With r2SCAN on HSE06 geometries, we obtain for the Si-Hf pair (Si_Zr–Hf_Zr) in m-ZrO2 (charge -1, spin 1/2, about C1 symmetry, nucleus: Zr with 7 O at 2.03 to 2.31 Å, 2.93 Å from the atom with the most spin) a quadrupole coupling eQVzz/h of ⁹¹Zr of -24.4 MHz and a net spin on the atom (in its Voronoi cell) of 0.002 electrons.
With DD-PBE0 on HSE06 geometries, we obtain for the H-Sc pair (H_i–Sc_Hf) in ordered Hf0.5Zr0.5O2 (space group Pc) (polar orthorhombic phase, Hf and Zr in alternate (001) planes, charge +1, spin 1/2, about C1 symmetry, nucleus: Zr with 7 O at 2.02 to 2.28 Å, 2.28 Å from the atom with the most spin) a quadrupole coupling eQVzz/h of ⁹¹Zr of -35.2 MHz and a net spin on the atom (in its Voronoi cell) of -0.009 electrons.